First-principles data

Zr3C2Si (P63/mmc), neutral Si vacancy, 36-atom cell, from the pure elements; HSE (remark: doubtful: it includes the strain energy of another functional's geometry); ΔE$_{f}$ 2.05 eV
Sb$_{10}$Se$_{3}$ (R$\bar{3}$m), neutral Sb vacancy (VSb) (site 2 of 5), Sb-rich limit, 52-atom supercell; MS1 (remark: doubtful: it includes the strain energy of another functional's geometry); ΔE$_{f}$ 1.46 eV
GaAl5N4P2 (Cm), neutral Al-on-P antisite (site 2 of 2), 24-atom cell, from the pure elements; revTPSS (remark: doubtful: it includes the strain energy of another functional's geometry); ΔE$_{f}$ 4.02 eV
RuSn$_{4}$Zn (I4/mcm), neutral Zn-on-Sn antisite (ZnSn), pure-element reservoirs, 24-atom supercell; PET-OMAD-S (machine-learned potential); ΔE$_{f}$ 0.19 eV
ordered HfPtSe$_{2.5}$Te$_{1.5}$ (Pm), neutral Te vacancy (VTe) (site 3 of 3), pure-element reservoirs, 24-atom supercell; rVV10; ΔE$_{f}$ 1.48 eV
BaMg8Al4 (I4/mmm), neutral Mg vacancy (10-fold site), 52-atom cell, from the pure elements; r²SCAN (remark: doubtful); ΔE$_{f}$ 0.93 eV
Ca2Pd9Sb4 (P-3m1), neutral Ca vacancy, 45-atom cell, from the pure elements; r²SCAN; ΔE$_{f}$ 2.42 eV
Cu$_{5}$Rh (R32), neutral Rh vacancy (VRh), Cu-rich limit, 24-atom supercell; SevenNet-0 (machine-learned potential); ΔE$_{f}$ 0.98 eV
BiInPt$_{5}$ (P4/mmm), neutral In vacancy (VIn), pure-element reservoirs, 28-atom supercell; GGA-PBEsol; ΔE$_{f}$ 2.61 eV
Mn5BGe3 (P63/mcm), neutral B-on-Mn antisite (8-fold site), 36-atom cell, from the pure elements; r²SCAN; ΔE$_{f}$ 3.00 eV
Pb$_{4}$S$_{5}$Se$_{2}$Sn$_{3}$ (Cm), neutral Pb-on-Sn antisite (PbSn) (site 3 of 3), pure-element reservoirs, 42-atom supercell; r²SCAN; ΔE$_{f}$ -0.57 eV
AgCNO (R$\bar{3}$), neutral O vacancy (VO), pure-element reservoirs, 24-atom supercell; r2SCAN+D4; ΔE$_{f}$ 0.19 eV
ordered Ta$_{1.5}$Nb$_{0.5}$VC$_{3}$ (P3m1), neutral C vacancy ($\mathrm{Vac_{C}}$) (site 1 of 6), pure-element reservoirs, 48-atom supercell; MS-PBEl (remark: doubtful: it includes the strain energy of another functional's geometry); ΔE$_{f}$ 0.24 eV
AsGa$_{4}$N$_{3}$ (Pm), neutral Ga vacancy (VGa) (site 7 of 8), pure-element reservoirs, 32-atom supercell; HSE (remark: doubtful: it includes the strain energy of another functional's geometry); ΔE$_{f}$ 1.79 eV
Ga2AlB5N8 (Pm), neutral N vacancy (site 5 of 8), 32-atom cell, from the pure elements; r²SCAN; ΔE$_{f}$ 6.51 eV
Mo$_{2}$S$_{8}$TaV (P$\bar{6}$m2), neutral Ta-on-Mo antisite ($\mathrm{Ta_{Mo}}$), pure-element reservoirs, 36-atom supercell; rVV10; ΔE$_{f}$ -0.51 eV
ordered Hf$_{0.5}$Ti$_{1.5}$C (P$\bar{3}$m1), neutral C vacancy (VC) (next to 2 Hf and 4 Ti), pure-element reservoirs, 36-atom supercell; HSE (remark: doubtful: it includes the strain energy of another functional's geometry); ΔE$_{f}$ 2.81 eV
AlGaMg$_{3}$N$_{4}$ (Cc), neutral Ga-on-Al antisite (GaAl), pure-element reservoirs, 36-atom supercell; GGA-PBEsol; ΔE$_{f}$ 1.86 eV
ordered Sc$_{0.2}$Al$_{0.8}$N (I$\bar{4}$m2), neutral Al vacancy (VAl) (site 1 of 2), pure-element reservoirs, 50-atom supercell; r2SCAN+D3(BJ)-ATM (remark: doubtful: it includes the strain energy of another functional's geometry); ΔE$_{f}$ 9.34 eV
CInNbTa (P$\bar{6}$m2), neutral Ta self-interstitial ($\mathrm{Ta_{i}}$), pure-element reservoirs, 32-atom supercell; GGA-PBEsol; ΔE$_{f}$ 6.78 eV
hexagonal lanthanum(III) bromide, neutral La vacancy (VLa), Br-rich limit, 24-atom supercell; SevenNet-l3i5 (machine-learned potential); ΔE$_{f}$ 0.20 eV
La$_{3}$O$_{6}$Sc (Amm2), neutral Sc-on-La antisite (ScLa) (site 2 of 2), pure-element reservoirs, 30-atom supercell; MACE-MPA-0 (machine-learned potential); ΔE$_{f}$ 0.78 eV
FeRh$_{14}$V (P4/mmm), neutral Rh vacancy ($\mathrm{Vac_{Rh}}$) (site 4 of 5), pure-element reservoirs, 32-atom supercell; r²SCAN; ΔE$_{f}$ 2.15 eV
CoIr$_{2}$V (P4/mmm), neutral Ir vacancy ($\mathrm{Vac_{Ir}}$), pure-element reservoirs, 32-atom supercell; GGA-PBEsol; ΔE$_{f}$ 3.15 eV